* Sr5Nb4O15 (space group No. 165): DD-RSH-CAM with spin-orbit coupling calculated difference between the lowest direct and fundamental band gaps (E_dir − Eg) in DD-RSH-CAM 0.02 eV